DFT results

| Compound | Space group | Case | measured | Theory | Remark | Result |
|---|---|---|---|---|---|---|
| H4CuO2Cl2 | C2/m | - | - | DFT (PBE) | not the ground state | magnetization M 0.11 Bohr magnetons per atom |
| Ag₂ClF | P4/mmm, No. 123 | - | - | r2SCAN meta-GGA | - | average volume per atom 18.1 A^3/atom |
| InBiF₄ | Cmmm, No. 65 | - | - | DFT (PBEsol) | - | arithmetic mean of the Voigt and Reuss shear moduli 7.15 GPa; E_Hill 19.87 GPa |
| Zn₃PbO₄ | R3m, No. 160 | - | - | rev-vdW-DF2 | - | electron effective mass m* 0.17 m_e |
| La3YO6 | R-3 | -3% biaxial strain in the (0001) plane | - | SCAN | - | calculated band gap 4.14 eV |
| V₂AlC MAX phase | P6₃/mmc, No. 194 | uniaxial strain ∥ [112̄0]: +2.4%, transverse dimensions constant | - | DFT-LDA | - | DOS near E_F (about ±0.2 eV) 0.554 states/eV per atom; E_strain 7.226 meV atom⁻¹; applied uniaxial stress (σ > 0 for tension) 8.360 GPa |
| beta-SiC | - | - | smallest direct gap = 6.0 eV (3C, 298 K) | HSE06 hybrid DFT | - | calculated E_g^dir 5.720 eV |
| BaZnOSe | Pm, No. 6 | - | - | DFT (PBE) | - | a 7.223 Å; b-axis length 3.843 Å; c-axis length 13.37 Å; ρ 5.335 g cm⁻³; mean distance to the closest neighbouring atom 2.270 Å; angle β between the conventional lattice vectors a and c 92.91 degrees |
| Rb₂CdHfSe₄ | P6̄m2, No. 187 | +1.5% (0001) biaxial strain | - | DFT (PBE) | - | ε_⊥ (normal to the (0001) plane) -1.580 % |
| HfZrCoP | P2₁/m, No. 11 | - | - | DFT (PBE) | - | DOS near E_F (about ±0.2 eV) 0.788 states/eV per atom |
| ThTi₂O₆ | C2/c, No. 15 | -1% [010] uniaxial strain | - | r2SCAN meta-GGA | doubtful | hole effective mass (harmonic mean over directions) 2.455 m_e |
| VS₂ | - | free-standing 2D crystal, in-plane ε_xx = ε_yy = +2.4% | - | DFT (PBEsol) | - | spin polarization near the Fermi level 3.98 %; largest local spin magnetic moment μ_spin 0.390 μB |
| ZrMoTi₂Si₄ | Pmm2, No. 25 | - | - | rev-vdW-DF2 | - | calculated band gap 0.00 eV |
| Hf₂Mo₂CN₃ | P6̄m2, No. 187 | +1.5% [112̄0] uniaxial strain | - | DFT (PBEsol) | - | average volume per atom 11.0 A^3/atom |
| Al₂Cu | P3̄m1, No. 164 | - | - | DFT (PBEsol) | - | DOS near E_F (about ±0.2 eV) 0.226 states/eV per atom; mean Fermi speed 10.58 10⁵ m/s |
| PdP₆H₁₂O₄ | C2/m, No. 12 | - | - | DFT (PBEsol) | - | DOS near E_F (about ±0.4 eV) 0.139 states/eV per atom |
| Na₆CO | P6̄m2, No. 187 | - | - | MACE-MPA-0 (machine-learned potential) | - | average volume per atom 18.9 A^3/atom |
| HfZrC₂ | R3̄m, No. 166 | +1% (0001) biaxial strain | - | DFT (PBE) | - | a 3.342 Å; c-axis length 32.25 Å; ρ 9.379 g cm⁻³; mean distance to the closest neighbouring atom 2.348 Å; minimum first-shell distance around Zr 2.359 Å; maximum first-shell bond length around zirconium 2.362 Å |
| LiAsI₄ | C2/m, No. 12 | - | - | PBE+D3(BJ) | - | average volume per atom 32.3 A^3/atom |
| ZnPbCl₆ | R3̄, No. 148 | - | - | DFT (PBE) | - | formation energy from the elements -0.75 eV/atom |
| ilmenite-type CdSnO₃ | - | - | - | DFT (PBE) | - | electron effective mass m* 0.16 m_e |
| KLaHf₂O₆ | I4̄2m, No. 121 | +1.5% [001] uniaxial strain | - | DFT (PBE) | - | E_strain 2.444 meV atom⁻¹; applied uniaxial stress (σ > 0 for tension) 3.845 GPa |
| rock-salt KBr | Fm-3m | - | electron mass = 0.7 m_e (polaron mass, cyclotron resonance) | r2SCAN meta-GGA | - | electron effective mass m* 0.39 m_e |
| BaSrHfTiO₆ | Pmm2, No. 25 | - | - | TPSS | doubtful | hole effective mass (harmonic mean over directions) 1.233 m_e |